## Cd2PbSiP4 [I-4]
full matrix elements in PBEsol, on HSE06's bands results
μh from full matrix elements: 110 cm²/Vs

## schafarzikite-type MgSb2O4
strained cells' stresses (r2SCAN) results
longitudinal modulus CL as entered in AMSET: 90 GPa

## monoclinic In2GeTe6 [C2/c]
r2SCAN+rVV10 results
incompressibility: 16 GPa

## tetragonal ThOS [P4/nmm]
r²SCAN results
theoretical density: 8.68 g/cm^3
formation energy with respect to competing phases: -103 meV/atom
E_coh: 7.27 eV/atom
observed: density 8.78 g/cm³ (tetragonal)